{"compound": "TiSi2", "space_group": "Fddd", "system": "C54 structure, axes b < a < c, in shear on (001) along [010], other stresses relaxed", "method": "DFT (r2SCAN)", "distance between the Si-Si neighbours that the load stretches most (at 0% shear strain) [Å]": 2.519, "distance between the Si-Si neighbours that the load stretches most (at 1.4% shear strain) [Å]": 2.527, "distance between the Si-Si neighbours that the load stretches most (at 3.5% shear strain) [Å]": 2.542, "distance between the Si-Si neighbours that the load stretches most (at 7% shear strain) [Å]": 2.569, "distance between the Si-Si neighbours that the load stretches most (at 10.5% shear strain) [Å]": 2.602, "distance between the Si-Si neighbours that the load stretches most (at 14% shear strain) [Å]": 2.640}